## MgBaF2Cl2 in Cm, monoclinic
PET-MAD-S 1.6 (machine-learned potential) results
bulk modulus B0: 42 GPa

## Li2TaAsO6 in R-3, on the lattice of Li2TaNbO6
PBE+U results
calculated lowest direct band-gap energy E_dir: 2.415 eV

## TaInCl8 in P2, monoclinic, biaxially strained by +1.5% in the (010) plane
PBE+D3(BJ) results
mean atomic volume: 28.3 Å³/atom

## spinel Sn3N4 in Fd-3m, at 12 GPa
PBEsol results
mean atomic volume: 12.4 Å³/atom

## NaH in Fm-3m
PBEsol results
calculated VBM–CBM gap: 3.60 eV

## Cr3VN4 in Pmmm, orthorhombic
PET-OMat-S (machine-learned potential) results
remark: not the ground state
G_Hill: 109.7 GPa
E_Hill: 290.9 GPa
Poisson's ratio from the Hill-averaged bulk and shear moduli: 0.326
speed of sound (longitudinal, polycrystalline): 8.256 km s⁻¹
S-wave velocity of the polycrystalline material: 4.195 km s⁻¹
Debye temperature (elastic): 679.1 K

## ordered Hf0.25Ti0.75O2 in P2, monoclinic
HSE06 results
calculated VBM–CBM gap: 4.32 eV

## RuWO5 in Amm2
PBEsol results
mean atomic volume: 12.7 Å³/atom

## Sc3BAlN5 in Cm, monoclinic
PBEsol results
S-wave velocity of the polycrystalline material: 4.931 km s⁻¹
Debye temperature (elastic): 751.3 K

## MnIrS4 in P21/c, monoclinic
LDA results
lowest zone-center optical phonon frequency (negative if imaginary): 150.1 cm^-1

## Pb3S2Te in Cmmm, orthorhombic
r2SCAN+rVV10 results
energy per atom referenced to the I4/mmm atomic arrangement: 6.460 meV per atom

## MnP2FeO6 in R3, -1% biaxial strain in the (0001) plane
PBE results
out-of-plane strain ε⊥ for the (0001) orientation: 0.220 %

## Ga2In4Sb3As3 in P-4m2, tetragonal, uniaxial strain ε = +2% along [110]
PBE results
average transverse strain: -0.663 %

## Ta2SrBa3O9 in P-3m1, trigonal, biaxially strained by -1.6% in the (11-20) plane
HSEsol results
calculated lowest direct band-gap energy E_dir: 4.990 eV

## Cd2AsI, atomically thin sheet, lattice parameters set to Cd2AsBr values
rSCAN results
calculated lowest direct band-gap energy E_dir: 0.566 eV

## WNbTe4, atomically thin sheet
PBEsol results
E_vac − EF: 5.01 eV

## ordered W0.5Mo0.5O3 in P4cc, tetragonal, biaxially strained by -2.25% in the (001) plane
mBJ results
remark: doubtful
electron effective mass: 0.41 mₑ

## ReW3S6Se2 in P3m1, trigonal
vdW-DF results
calculated VBM–CBM gap: 0.00 eV

## Zr4Co7Ge6 in Im-3m, +0.5% uniaxial strain along [001]
r²SCAN results
mean atomic volume: 14.1 Å³/atom

## ordered Mg0.5Zn0.5O in P3m1, trigonal, biaxially strained by -1.5% in the (0001) plane
PBEsol results
out-of-plane strain ε⊥ for the (0001) orientation: 1.651 %

## CdPbTe2 in C2/m, monoclinic, biaxially strained by -0.5% in the (001) plane
PBE results
remark: doubtful: the gap is so narrow that the bands may be crossed or inverted
calculated lowest direct band-gap energy E_dir: 0.443 eV

## ZrSi5C6 in P3m1, trigonal
PBE results
calculated lowest direct band-gap energy E_dir: 0.991 eV

## Al2Y2GeSi in Amm2, orthorhombic, under 8 GPa
PET-OMAD-S (machine-learned potential) results
mean atomic volume: 18.0 Å³/atom

## TiSnSr2O6 in I4/m, tetragonal, biaxially strained by -1% in the (100) plane
rigid-ion Morse (force field) results
mean atomic volume: 12.6 Å³/atom

## Al2Ga2N2AsP in P2, monoclinic
r²SCAN results
distance from phosphorus to the closest atom in its first coordination shell: 2.297 Å
d_max from P to its first coordination shell: 2.313 Å

## B2 nickel monoaluminide in Pm-3m, cubic, biaxially strained by -0.5% in the (001) plane
MACE-MPA-0 (machine-learned potential) results
remark: without LO-TO splitting
top zone-centre optical mode: 278 cm^-1

## ordered Cd0.8Zn0.2S in Imm2, orthorhombic
LDA results
electron effective mass: 0.10 mₑ

## CrCTe in Pmn21, orthorhombic, +2% (010) biaxial strain, out-of-plane dimension fixed
PBE results
N(E) within ~0.2 eV of EF: 0.329 states/eV per atom
degree of spin polarisation around EF: 71.40 %
largest atomic spin magnetic moment: 2.382 μ_B
E_strain: 10.80 meV per atom
average in-plane stress (σxx + σyy)/2 (tensile > 0): 5.451 GPa

## GaLi2 in P-62m, hexagonal
PBEsol results
density ρ: 2.954 g cm⁻³
c lattice constant: 2.618 Å

## HfTi2BaO6 in I-42m, tetragonal
PBEsol results
mean atomic volume: 11.8 Å³/atom

## Al2PbS4 in Cccm, orthorhombic
PET-OMat-S (machine-learned potential) results
mean atomic volume: 23.8 Å³/atom

## Al2GaN3 in Immm, orthorhombic, uniaxial strain ε = +0.8% along [100]
PBEsol+D3(BJ) results
electron effective mass: 0.37 mₑ